Calculated properties

With r²SCAN, we obtain for O vacancy near the amorphous SiO2/amorphous InGaZnO4 interface (6.4 Å into the amorphous InGaZnO4 from interface 1, total charge +2, reaction: H in the O vacancy + H on a nearby anion → the vacancy + H2) (remark: one path at one site in one model; the reactants have a lower arrangement; only H's modes are counted, with one too many at the saddle; not checked against measurements) a ΔE_ZPE‡ (forward, H) of -0.111 eV, a ZPE correction to Ea,fwd with D in place of H of -0.078 eV, a ΔZPE‡_rev (H) of -0.024 eV, a ΔZPE‡_rev (D) of -0.017 eV, a ZPE(final state) − ZPE(initial state), H isotope of -0.087 eV and a ZPE correction to ΔE_rxn with D in place of H of -0.061 eV.